Compound	Space group	Method	n(0)	ion-clamped dielectric constant	n(589 nm)	Long-wavelength refractive-index anisotropy	Birefringence at 589 nm	Abbe number
tetragonal ordered Sn₀.₅Ge₀.₅O₂	I4₁md, #109	r2SCAN shifted to the HSE06 gap	1.94	3.77	1.98	0.077	0.072	36